Calculated properties

With DFT-PBE, we obtain for the trigonal Hf₂TiN₃(101̄0) surface (space group P3̄m1, No. 164) (5.4 Å film) a DOS near E_F (about ±0.2 eV) of 0.411 states/eV per atom.